Calculated properties

compound & symmetry & functional & reciprocal of the direction-averaged inverse hole effective mass [m_e] \\
\hline
rhombohedral SbI$_3$ & R$\bar{3}$ & rev-vdW-DF2 & 1.113 \\